First-principles data

r2SCAN predicts that Cu3Zn3Ga (Cmmm) has a formation enthalpy of -0.07 eV/atom. r2SCAN predicts that SrPd2Al8 (No. 12) has a formation enthalpy of -0.49 eV/atom. r2SCAN gives MgAlF6 (No. 225) a formation enthalpy of -3.26 eV/atom. r²SCAN+rVV10 gives AsTeCl (No. 156) a formation enthalpy of -0.41 eV/atom.